RhNi2Cu5 [C2/m] was studied in DFT-PBEsol, where its reflectivity R(λ = 589 nm) equals 64.63 %, its optical constant n at 589 nm equals 2.435, its k at 589 nm equals 3.967, its optical constant n at 193 nm equals 1.247 and its k at 193 nm equals 1.866.
BiCaLaO6Zr [R3, #146] (constrained to the SrLaBiZrO6 lattice) was studied in HSE06+BSE, where its reflectivity R(λ = 589 nm) equals 14.54 % and its optical constant n at 589 nm equals 2.232.
HfSe3 [P21/m, #11] (-3% (001) biaxial strain) was studied in DFT-r2SCAN (remark: doubtful: the smearing may have much effect on the result), where its reflectivity R(λ = 589 nm) equals 33.73 %, its optical constant n at 589 nm equals 3.340 and its k at 589 nm equals 1.151.
LiMnBiO [Pmma] was studied in DFT-PBEsol, where its reflectivity R(λ = 589 nm) equals 48.34 %, its optical constant n at 589 nm equals 2.986, its k at 589 nm equals 2.689, its optical constant n at 193 nm equals 1.466 and its k at 193 nm equals 1.511.
Within DFT-PBEsol, CoMo4Nb5 [P4/mmm, #123] is found to have a reflectivity R(λ = 589 nm) of 62.19 %, an optical constant n at 589 nm of 3.077, a k at 589 nm of 3.992, an optical constant n at 193 nm of 0.865 and a k at 193 nm of 3.020.
Within DFT-PBEsol, W3CrMn8 [P3m1] is found to have a reflectivity R(λ = 589 nm) of 62.64 %, an optical constant n at 589 nm of 3.418, a k at 589 nm of 4.133, an optical constant n at 193 nm of 0.987 and a k at 193 nm of 2.692.
Within DFT-r2SCAN, BiHg3I3 [Pm, #6] is found to have a reflectivity R(λ = 589 nm) of 27.48 %, an optical constant n at 589 nm of 2.995, a k at 589 nm of 0.748, an optical constant n at 193 nm of 1.625 and a k at 193 nm of 1.512.
Within TM, Cr7Sn [Pm-3, #200] is found to have a reflectivity R(λ = 589 nm) of 63.14 %, an optical constant n at 589 nm of 3.542, a k at 589 nm of 4.220, an optical constant n at 193 nm of 1.137 and a k at 193 nm of 2.188.